Formula & Space group & Theory & Sr RMS displacement per axis at 0 K [Å] & Mn RMS displacement per axis at 0 K [Å] & H RMS displacement per axis at 0 K [Å] & P RMS displacement per axis at 0 K [Å] & O RMS displacement per axis at 0 K [Å] \\
\hline
Sr₂Mn₃H₂P₄O₁₆ & P2₁/c & r²SCAN+U & 0.044 & 0.046 & 0.121 & 0.042 & 0.062 \\